First-principles data

Crystal & Symmetry & Case & Theory & Remark & Result & measured \\
\hline
ReAl₄ intermetallic & Im-3m, No. 229 & - & anisotropic Eliashberg theory in PBEsol & - & critical temperature within the anisotropic Migdal–Eliashberg formalism 7.0 K & - \\
InTeCl & P2₁3, No. 198 & - & r2SCAN+rVV10 & - & V/N 32.3 Å³/atom & - \\
KCdGeAs₂ & P-1, No. 2 & - & r2SCAN+rVV10 & - & electron density-of-states effective mass 0.63 m0; electron effective mass in the lightest direction 0.25 m0; largest principal value of the conduction-band effective mass tensor 1.46 m0; CB to CB+1 separation ΔE at the CBM k-point 0.51 eV; m*_DOS,h 2.42 m0; mh* along the lightest direction 0.37 m0 & - \\
Cr3Si-type Mo₃Al & - & - & anisotropic Eliashberg theory in PBEsol & - & critical temperature within the anisotropic Migdal–Eliashberg formalism 0.0 K & superconducting temperature 0.58 K (A15, highest reported, composition may deviate from 3:1) \\
tungsten telluride WTe₂ & P-6m2, No. 187 & - & optB86b-vdW & - & calculated density 8.66 g cm⁻³; formation energy ΔEcp relative to the most competing phases 60 meV per atom & WTe2 (orthorhombic, Pmn21): density 9.43 g/cm³ (298 K) \\
barium molybdenum nitride Ba₃MoN₃ & P6₃/m, No. 176 & wavelength: 633, thickness: 10 & r2SCAN+rVV10 & only rough, in a semimetal & intermediate-to-maximum principal plasma frequency ratio 0.13 & - \\
platinum tin phosphide Pt₃SnP & P4mm, No. 99 & - & PBEsol & - & magnetic moment 0.00 Bohr magnetons per atom & - \\
AgPS₃ & C2/m, No. 12 & - & r2SCAN+D4 & - & magnetic moment 0.00 Bohr magnetons per atom & - \\
KNa₂B₃O₆ & P2₁/c, No. 14 & - & r2SCAN & - & V/N 11.8 Å³/atom & - \\
potassium magnesium iodide KMgI₃ & P6₃/mmc, No. 194 & temperature: 300 & PET-OMAD, anharmonic (SCPH), at 300 K (on a structure that the potential relaxed and DFT didn't) & - & SCPH atomic volume at room temperature using a machine learning interatomic potential 39.88 Å³/atom & - \\
K₄BaP₂Se & I4/mcm, No. 140 & - & r2SCAN with spin-orbit coupling & - & VB-edge spin splitting Δv from r2SCAN 0.000 meV; r2SCAN Rashba coefficient αR at the valence band maximum 0.00 eV Å; r²SCAN spin-splitting energy ΔE at the CBM 0.000 meV; r2SCAN Rashba coefficient αR at the CBM 0.00 eV Å; valley splitting Δv of the valence band edge at the r²SCAN level 0.000 meV & - \\
protactinium platinum phosphide PaPtP & P-6m2, No. 187 & - & PBEsol & - & magnetic moment 0.00 Bohr magnetons per atom & - \\